Crystal  Space group  System  Functional  Density of states within about 0.2 eV of the Fermi level [states/eV per atom]
BaLa2Co(11-20) slab  P-3m1  slab thickness = 4.1 Å  GGA-PBEsol  1.691
Nb5Te4(101) slab  I4/m  slab thickness = 10.3 Å  HSE06  0.374